| formula | space group | case | functional | average Poisson strain [%] |
|---|---|---|---|---|
| Ge2PbC3 | P3m1 | -1.5% uniaxial strain along [0001] | r²SCAN | 0.236 |